Calculated properties

Formula & Symmetry & System & Method & net spin moment [μ_B/atom] \\
\hline
HgEu$_3$STe$_3$ & R3m & (11$\bar{2}$0) plane strained biaxially by +3% & PBEsol & 2.6 \\